DFT results

Hf5AlPb2 (space group I4/mcm); DFT-HSE06; calculated electronic band gap: 0.00 eV
HfGa₇ (space group Fm3̄m), Si_Ga (next to 12 Ga), 1 in 28; DFT-HSE06; density of states N(E) averaged over approximately E_F ± 0.4 eV: 0.380 states/eV per atom
CaNi₄O₈ (space group R3̄m), Sn_Ni (site 1 of 2), 1 in 8; vdW-DF-cx; density of states N(E) averaged over approximately E_F ± 0.4 eV: 0.517 states/eV per atom; spin polarization near the Fermi level: 38.35 %; net spin magnetisation per cell: 3.779 μB; maximum atom-resolved spin moment: 1.298 μB
Sc₆PAs₅ (space group C2/m); optPBE-vdW; density of states N(E) averaged over approximately E_F ± 0.4 eV: 0.144 states/eV per atom
NbMo₃S₈, neutral V_Mo (site 2 of 3) in a sheet, 36-atom cell; DFT-PBEsol; work function Φ: 5.84 eV
LaGd₂Al₃F₁₈ (space group Immm); HISS; maximum atom-resolved spin moment: 6.913 μB
Hf₃Zr₃Ga₂O₂ (space group Cm); SevenNet-l3i5 (machine-learned potential) (remark: doubtful: it relaxed to a cell whose proportions differ from the given one's by over 8%); average volume per atom: 17.2 A^3/atom
Ru₃CoNi₂ (space group Cm); DFT-HSE06 (remark: doubtful: it includes the strain energy of another functional's geometry); heat of formation: 0.36 eV per atom
Ca₄Ag₃Bi (space group R3̄m); PET-OMat-S (machine-learned potential); B_0: 34 GPa
B2 CaCd; DFT-PBEsol; density of states N(E) averaged over approximately E_F ± 0.4 eV: 0.659 states/eV per atom
YMn₇O₁₂ (space group Im3̄), Pb_Mn (4-fold site), 1 in 14; DFT-PBEsol (remark: not the ground state); avg. dopant–NN distance (4 neighbors): 2.376 Å; ΔV_atom/V_atom: 4.067 %
GaAl₂P₃ (space group P31m), Ge_Ga, 1 in 6; DFT-HSE06 (remark: doubtful: it includes the strain energy of another functional's geometry); ΔE_sub: 1.94 eV
ErAu₂Sn (space group I4/mmm); HSE12s; net magnetization: 0.76 μ_B/atom
monoclinic InVO₄ (space group C2/m), Hf_In (site 2 of 2), 1 in 4; DFT-HSE06; calculated largest eigenvalue gap in the neighborhood of the Fermi level: 2.973 eV; calculated energy gap between occupied and unoccupied states: 0.208 eV; net spin magnetisation per cell: 1 μB; maximum atom-resolved spin moment: 0.526 μB
CaZn₂TeO₆ (space group R3), F_O (site 1 of 2), 1 in 24; HISS; calculated energy gap between occupied and unoccupied states: 1.968 eV; net spin magnetisation per cell: 1 μB; maximum atom-resolved spin moment: 0.192 μB
CaCo₂Ga₃ (space group Cmcm), Ge_Ga (9-fold site), 1 in 12; DFT-PBEsol; density of states N(E) averaged over approximately E_F ± 0.4 eV: 0.656 states/eV per atom